DFT results

Crystal  Space group  Method  Wavenumber of the lowest-lying optical phonon at the Brillouin zone centre (negative if imaginary) [1/cm]
tetragonal Mn2FeGa  P4/mmm  MACE-MPA-0 (machine-learned potential)  123.7
tetragonal Sc2ZrIn  P4/mmm  AM05  107.2